Simulation summary

Mg substituting for Ni at the (011) twin boundary in MnP-type NiSi, 3.01 solute atoms per nm²
functional: DFT (r2SCAN)
remark: the solute changed the boundary's structure
shortest Mg–Si interatomic distance: 2.54 Å
shortest Mg–Ni interatomic distance: 2.61 Å
magnesium solute charge by Bader partitioning: 1.60 e
increase in normal expansion over the pure, solute-free grain boundary: 0.38 Å